Calculated properties

According to DFT-r2SCAN, Pt_i in indium phosphide (InP) (at the lowest point of the migration energy curve) (remark: this method missed its lab check) has a lowest principal value of the elastic dipole (positive if it expands the crystal) (charge 0) of 4.9 eV, a middle principal value of the elastic dipole (positive if it expands the crystal) (charge 0) of 5.9 eV and a highest principal value of the elastic dipole (positive if it expands the crystal) (charge 0) of 7.7 eV.
According to DFT-r2SCAN, S on Nb's site in Nb [Im-3m] (remark: the same calculation in PBEsol missed its lab check) has a lowest principal value of the elastic dipole (positive if it expands the crystal) of -5.4 eV, a middle principal value of the elastic dipole (positive if it expands the crystal) of -5.4 eV and a highest principal value of the elastic dipole (positive if it expands the crystal) of -1.2 eV.
According to DFT-r2SCAN, the Sc_Al–Si_Al pair in aluminum nitride (AlN) (lowest-energy configuration for each charge state) (remark: not checked against measurements) has a lowest principal value of the elastic dipole (positive if it expands the crystal) (charge +1, Fermi level at the valence band top) of 1.8 eV, a middle principal value of the elastic dipole (positive if it expands the crystal) (charge +1, Fermi level at the valence band top) of 4.3 eV and a highest principal value of the elastic dipole (positive if it expands the crystal) (charge +1, Fermi level at the valence band top) of 7.6 eV.
At the DFT-r2SCAN level, Co_i in A-type lanthanum oxide (at the lowest point of the migration energy curve) (remark: the supercell may bias an open shell's anisotropy; not checked against measurements) shows a lowest principal value of the elastic dipole (positive if it expands the crystal) (charge +1, Fermi level at the valence band top) of -0.8 eV, a middle principal value of the elastic dipole (positive if it expands the crystal) (charge +1, Fermi level at the valence band top) of -0.8 eV and a highest principal value of the elastic dipole (positive if it expands the crystal) (charge +1, Fermi level at the valence band top) of 8.3 eV.
At the DFT-r2SCAN level, the Al_Si–Cr_i pair in silicon (Si) (lowest-energy configuration for each charge state) shows a lowest principal value of the elastic dipole (positive if it expands the crystal) (charge 0) of 6.2 eV, a middle principal value of the elastic dipole (positive if it expands the crystal) (charge 0) of 6.2 eV and a highest principal value of the elastic dipole (positive if it expands the crystal) (charge 0) of 8.3 eV.
According to DFT-HSE06, Ag_i in m-zirconia (at the lowest point of the migration energy curve) (remark: a rival form or path lies close; the supercell may bias an open shell's anisotropy; not checked against measurements) has a lowest principal value of the elastic dipole (positive if it expands the crystal) (charge +2, Fermi level at the valence band top) of 6.6 eV, a middle principal value of the elastic dipole (positive if it expands the crystal) (charge +2, Fermi level at the valence band top) of 17.6 eV and a highest principal value of the elastic dipole (positive if it expands the crystal) (charge +2, Fermi level at the valence band top) of 20.1 eV.
According to DFT-PBEsol, Al_i in zinc-blende ZnS (at the lowest point of the migration energy curve) (remark: a rival form or path lies close; not checked against measurements) has a lowest principal value of the elastic dipole (positive if it expands the crystal) (charge +1, Fermi level at the valence band top) of 7.2 eV, a middle principal value of the elastic dipole (positive if it expands the crystal) (charge +1, Fermi level at the valence band top) of 11.7 eV and a highest principal value of the elastic dipole (positive if it expands the crystal) (charge +1, Fermi level at the valence band top) of 11.7 eV.
According to DFT-HSE06, the F_O–La_Zr pair in zirconium silicate (ZrSiO4) [No. 141] (lowest-energy configuration for each charge state) (remark: the supercell may bias an open shell's anisotropy; not checked against measurements) has a lowest principal value of the elastic dipole (positive if it expands the crystal) (charge +1, Fermi level at the valence band top) of 20.5 eV, a middle principal value of the elastic dipole (positive if it expands the crystal) (charge +1, Fermi level at the valence band top) of 26.1 eV and a highest principal value of the elastic dipole (positive if it expands the crystal) (charge +1, Fermi level at the valence band top) of 32.8 eV.
At the DD-r²SCAN level, the F_O–Sr_Hf pair in ordered Hf0.5Zr0.5O2 [No. 7] (ordered phase of the alloy, minimum-energy defect configuration at each q) (remark: unreliable, as a carrier is only weakly bound; not checked against measurements) shows a lowest principal value of the elastic dipole (positive if it expands the crystal) (charge -3, Fermi level at the valence band top) of 12.4 eV, a middle principal value of the elastic dipole (positive if it expands the crystal) (charge -3, Fermi level at the valence band top) of 18.5 eV and a highest principal value of the elastic dipole (positive if it expands the crystal) (charge -3, Fermi level at the valence band top) of 37.5 eV.
According to DD-r²SCAN, the Mg_Si–V_C pair in 4H-silicon carbide (lowest-energy configuration for each charge state) (remark: not checked against measurements) has a lowest principal value of the elastic dipole (positive if it expands the crystal) (charge -1, Fermi level at the valence band top) of -1.2 eV, a middle principal value of the elastic dipole (positive if it expands the crystal) (charge -1, Fermi level at the valence band top) of 3.2 eV and a highest principal value of the elastic dipole (positive if it expands the crystal) (charge -1, Fermi level at the valence band top) of 17.8 eV.
At the DFT-HSE06 level, Sr on La's site next to interstitial H in rhombohedral LaAlO3 [R-3c] (in its lowest form at each charge) (remark: rough, as the host's stress is far from linear; the supercell may bias an open shell's anisotropy; depends on the cell's size; not checked against measurements) shows a lowest principal value of the elastic dipole (positive if it expands the crystal) (charge +1, Fermi level at the valence band top) of 0.2 eV, a middle principal value of the elastic dipole (positive if it expands the crystal) (charge +1, Fermi level at the valence band top) of 5.7 eV and a highest principal value of the elastic dipole (positive if it expands the crystal) (charge +1, Fermi level at the valence band top) of 10.8 eV.
According to HSEsol, the Be_Ga–Li_i pair in β-gallium oxide [No. 12] (lowest-energy configuration for each charge state) (remark: not checked against measurements) has a lowest principal value of the elastic dipole (positive if it expands the crystal) (charge 0) of -7.4 eV, a middle principal value of the elastic dipole (positive if it expands the crystal) (charge 0) of -1.1 eV and a highest principal value of the elastic dipole (positive if it expands the crystal) (charge 0) of 9.0 eV.